## reaction Ta(N(CH3)2)3N* + H* → Ta(N(CH3)2)2N* + HN(CH3)2* on N-terminated ε-TaN(10-11)
optB88-vdW//rev-vdW-DF2 results
remark: the same calculation in rev-vdW-DF2 missed its lab check; a lower path, on which other bonds change too, may exist
energy barrier measured from the isolated adsorbed reactants: 2.27 eV

## the reaction H2O2* + Cl* → OOH* + HCl* on Rh(111)
optB88-vdW//rev-vdW-DF2 results
remark: the same calculation in rev-vdW-DF2 missed its lab check; only an estimate, as no saddle converged; the top lies below the separated reactants or products
energy barrier measured from the isolated adsorbed reactants: 1.13 eV

## conversion of SiH4* + F* to SiH3* + HF* on the Si-terminated (011) slab of RhSi in the MnP structure (unit cell with b < a < c)
r2SCAN+rVV10//rev-vdW-DF2 results
remark: the same calculation in rev-vdW-DF2 missed its lab check; only an estimate, as no saddle converged
energy barrier measured from the isolated adsorbed reactants: 0.95 eV

## reaction Ti(N(CH3)2)3(Cp)* + H* → Ti(N(CH3)2)2(Cp)* + HN(CH3)2* on Al-terminated Al3Ti(110)
rev-vdW-DF2 results
remark: this method missed its lab check; a lower path, on which other bonds change too, may exist; only an estimate, as no saddle converged
energy barrier measured from the isolated adsorbed reactants: 1.33 eV

## the reaction Me-amd* + O* → CH3NC(CH3)NCH2* + OH* on Ru(10-15), Me-amd: N,N'-dimethylacetamidinate
r2SCAN+rVV10//rev-vdW-DF2 results
remark: the same calculation in rev-vdW-DF2 missed its lab check
energy barrier measured from the isolated adsorbed reactants: 1.64 eV

## step in which adsorbed Ir(CH2CHCH2)(CO)3 and adsorbed O react to give adsorbed Ir(CH2CHCH2)(CO)2 and adsorbed CO2 on Ir(111)
RPBE//rev-vdW-DF2 results
remark: a bond is so stretched that an adsorbate may be little more than its pieces; a ligand is bound by another atom than usual; a lower path, on which other bonds change too, may exist; only an estimate, as no saddle converged; further bonds break past the saddle
energy barrier measured from the isolated adsorbed reactants: 1.12 eV

## NH3* + I* → NH2* + HI* on Si-terminated tetragonal MoSi2(112)
rev-vdW-DF2 results
remark: this method missed its lab check; a lower minimum lies just before the saddle
energy barrier measured from the isolated adsorbed reactants: 1.25 eV

## CoCl2* + SiCl3* → CoCl* + SiCl4* step on the (100) surface of CoSi with mixed Co/Si termination
RPBE//rev-vdW-DF2 results
energy barrier measured from the isolated adsorbed reactants: 1.30 eV

## reaction of adsorbed WF with adsorbed H to give adsorbed W and adsorbed HF on the (110) surface of tungsten
r2SCAN+rVV10//rev-vdW-DF2 results
remark: the same calculation in rev-vdW-DF2 missed its lab check; probably too high; only an estimate, as no saddle converged
energy barrier measured from the isolated adsorbed reactants: 2.65 eV

## reaction Al(C2H5)3Cl* + TiCpCl2* → Ti(C2H5)CpCl2* + Al(C2H5)2Cl* on Al-terminated γ-TiAl(110)
rev-vdW-DF2 results
remark: this method missed its lab check; a lower path, on which other bonds change too, may exist; only an estimate, as no saddle converged; further bonds break past the saddle
energy barrier measured from the isolated adsorbed reactants: 1.42 eV

## conversion of Al(N(CH3)2)2* and RhCl(PF3)2* into Al(N(CH3)2)2Cl* and Rh(PF3)2* on aluminum/rhodium-terminated RhAl(110)
r2SCAN+rVV10//rev-vdW-DF2 results
remark: the same calculation in rev-vdW-DF2 missed its lab check; only an estimate, as no saddle converged; further bonds break past the saddle
energy barrier measured from the isolated adsorbed reactants: 1.12 eV

## Al(C2H5)3I* + ScI2* → Al(C2H5)2I* + Sc(C2H5)I2* step on the (111) surface of Al3Sc with mixed Al/Sc termination
optB88-vdW//rev-vdW-DF2 results
remark: the same calculation in rev-vdW-DF2 missed its lab check; the saddle is only one stage's, and another may be higher; DFT didn't follow the whole path
energy barrier measured from the isolated adsorbed reactants: 0.38 eV

## the reaction MoO2I2* + Si(CH3)3* → MoO2I* + SiI(CH3)3* on Mo(110)
r2SCAN+rVV10//rev-vdW-DF2 results
remark: the same calculation in rev-vdW-DF2 missed its lab check
energy barrier measured from the isolated adsorbed reactants: 2.65 eV

## the reaction NH3* + O* → NH2* + OH* on Ni-terminated δ-Ni2Si(100) (axes b < a < c)
r2SCAN+rVV10//rev-vdW-DF2 results
remark: the same calculation in rev-vdW-DF2 missed its lab check
energy barrier measured from the isolated adsorbed reactants: 0.79 eV

## reaction Ti(N(CH3)2)3(Cp)* + H* → Ti(N(CH3)2)2(Cp)* + HN(CH3)2* on Si-terminated C49-TiSi2(021) (axes a < c < b)
RPBE//rev-vdW-DF2 results
remark: the saddle is only one stage's, and another may be higher; DFT didn't follow the whole path
energy barrier measured from the isolated adsorbed reactants: 1.36 eV

## step in which adsorbed CH3NC and adsorbed O react to give adsorbed CH2NC and adsorbed OH on Ni(111)
optB88-vdW//rev-vdW-DF2 results
remark: the same calculation in rev-vdW-DF2 missed its lab check
energy barrier measured from the isolated adsorbed reactants: 1.20 eV

## the reaction RuF5* + AlCl3* → AlCl3F* + RuF4* on Al-terminated RuAl(100)
optB88-vdW//rev-vdW-DF2 results
remark: the same calculation in rev-vdW-DF2 missed its lab check
energy barrier measured from the isolated adsorbed reactants: 0.61 eV

## reaction CuI* + Si(CH3)3* → Cu* + SiI(CH3)3* on Cu(111)
r2SCAN+rVV10//rev-vdW-DF2 results
remark: the same calculation in rev-vdW-DF2 missed its lab check; close to its periodic image, so may depend on the cell's size; the saddle is only one stage's, and another may be higher; DFT didn't follow the whole path
energy barrier measured from the isolated adsorbed reactants: 1.67 eV

## surface reaction H2* + Br* → HBr* + H* on the Si-terminated TaSi2(10-12) surface
r2SCAN+rVV10//rev-vdW-DF2 results
remark: the same calculation in rev-vdW-DF2 missed its lab check; a lower path, on which other bonds change too, may exist
energy barrier measured from the isolated adsorbed reactants: 1.27 eV

## NH(ads) + O(ads) → OH(ads) + N(ads) on Ni/Si-terminated NiSi(111)
rev-vdW-DF2 results
remark: this method missed its lab check; a much lower path may exist
energy barrier measured from the isolated adsorbed reactants: 1.28 eV

## step in which adsorbed CH2CH and adsorbed O react to give adsorbed CH2C and adsorbed OH on Co(0001)
RPBE//rev-vdW-DF2 results
energy barrier measured from the isolated adsorbed reactants: 1.02 eV

## NH2* + O* -> NH* + OH* step on the Si-terminated Mo3Si(110) slab
rev-vdW-DF2 results
remark: this method missed its lab check; a lower minimum lies just before the saddle
energy barrier measured from the isolated adsorbed reactants: 0.68 eV

## surface reaction NH* + O* → OH* + N* on the Si-terminated Mo5Si3(110) surface
r2SCAN+rVV10//rev-vdW-DF2 results
remark: the same calculation in rev-vdW-DF2 missed its lab check
energy barrier measured from the isolated adsorbed reactants: 2.05 eV

## surface reaction TiNI2(ads) + H(ads) → TiNI(ads) + HI(ads) on N/Ti-terminated TiN(100)
rev-vdW-DF2 results
remark: this method missed its lab check; only an estimate, as no saddle converged; the top lies below the separated reactants or products
energy barrier measured from the isolated adsorbed reactants: 2.21 eV